Calculated properties

* LiNdS2 (space group R-3m): HSE (remark: 4f levels left out) theoretical lowest direct bandgap 3.39 eV
* GeLiP (space group P63mc): rev-vdW-DF2 volume per atom 19 A^3/atom
* BC3N3Sr2 (space group Cm): GGA-PBEsol volume per atom 16 A^3/atom
* FeMnPt2 (space group Pmmm): r²SCAN largest atomic magnetic moment 3.96 Bohr magnetons, magnetisation μ0M 0.00 T, spin polarization ratio at the Fermi energy (absolute value) 0.0 %, energy change from FM to the most stable non-FM ordering -134 meV per magnetic atom
* Bi2Sr3Te3 (space group Pmm2): r²SCAN ΔEf -1.4 eV/atom
* Bi4Co3MnO12 (space group P1): r²SCAN largest atomic magnetic moment 2.72 Bohr magnetons, magnetisation μ0M 0.01 T, spin polarization ratio at the Fermi energy (absolute value) 38 %, energy change from FM to the most stable non-FM ordering -12 meV per magnetic atom
* As3NbRh3Ti2 (space group Imm2): r²SCAN volume per atom 17 A^3/atom
* GeNbSb (space group P4/nmm): r²SCAN K0 132 GPa
* AgGdSn2 (space group P4/mmm): r²SCAN volume per atom 24 A^3/atom
* Cr2MnSe4 (space group C2/m): r²SCAN+rVV10 ΔEf -0.9 eV/atom
* AsKMn3Se2 (space group Immm): r²SCAN+rVV10 ΔEf -0.9 eV/atom
* O4ScW (space group P-1): r²SCANh ΔEf -2.9 eV/atom
* LiNaO (space group P4/nmm): r²SCAN ΔEf -1.7 eV/atom
* TlGaSe2-type thallium indium disulfide: r²SCAN (remark: the crystal is unstable) energy released on O2 uptake 4.01 eV per molecule
* ordered Ta0.75Nb0.25O2 (space group C2): r²SCAN ΔEf -2.9 eV/atom
* PPt2Zn (space group P21), non-spin-polarized: r²SCAN volumetric mass density 13.08 g/cm³, E_coh per atom 4.53 eV/atom, Fermi-level density of states 0.28 per eV per atom
* Br5CoCs3 (space group I4/mcm): r²SCAN+U+rVV10 ΔEf -1.6 eV/atom
* Ba2BiSbO6 (space group R-3), no spin: r²SCAN+rVV10 theoretical lowest direct bandgap 3.33 eV
* ordered LiIn0.5Ga0.5Sn (space group P-4m2): r²SCAN net magnetization 0.0 μB per atom
* BOF (boron oxyfluoride) (space group Pca21), orbitals: B F O: r²SCAN+D4 theoretical monolayer Eg,dir − Eg 0.00 eV, isolated-layer ionization energy IE (work function if metallic) 10.90 eV, ΔE_vac across an isolated layer 0.00 eV, theoretical ΔEg (free-standing 1L − bulk) 0.13 eV, total magnetic moment per area of an isolated single layer 0 μB per nm²
* Ba2Sn (space group Pnma): GGA-PBE ΔEf -0.6 eV/atom
* CaMg2O6Te (space group R3): r²SCAN theoretical lowest direct bandgap 3.89 eV
* CoHK2O5V (space group P21): r²SCAN+U ΔEf -1.9 eV/atom
* RbBe2PS (space group I4mm): G0W0 with the Bethe-Salpeter equation (from r²SCAN) lowest direct exciton energy (G0W0+BSE) 3.24 eV, theoretical exciton binding energy Eb accounted for in the optical band gap 0.24 eV
* EuAu5 (space group P6/mmm): r²SCAN shear modulus μ 28 GPa, Young's modulus E 76 GPa
* BiGd2Pt (space group Pm-3m): r²SCAN ΔEf -0.9 eV/atom
* AuCa2H3 (space group P-3m1): r²SCAN volumetric mass density 5.18 g/cm³, energy relative to competing phases 130 meV atom⁻¹, E_coh per atom 3.00 eV/atom, Fermi-level density of states 0.04 per eV per atom
* AlBBaO4 (space group Cm): TASK theoretical TASK lowest direct band gap minus fundamental band gap 0.03 eV
* NRuV2 (space group P63/mmc): r²SCAN theoretical energy gap 0.0 eV
* Nb7O12Sc (space group R3): r²SCAN ΔEf -2.8 eV/atom
* CrNaP2S6 (space group Fdd2): r²SCAN ΔEf -0.7 eV/atom
* Br4CaCs2 (space group P4/mmm): r²SCAN ε_elec from r2SCAN 2.69